Simulation summary

transition-state theory on PBEsol with r2SCAN+rVV10's prefactor predicts that a single Co adatom on Cu(100) with a quarter monolayer of C (remark: not checked against measurements; the added element's arrangement is assumed) has a site-to-site jump frequency per path along the easiest direction at 25 °C of 2000 s⁻¹, a site-to-site jump frequency per path along the easiest direction at 100 °C of 150000 s⁻¹, a site-to-site jump frequency per path along the easiest direction at 250 °C of 2e+07 s⁻¹ and a site-to-site jump frequency per path along the easiest direction at 400 °C of 3.1e+08 s⁻¹.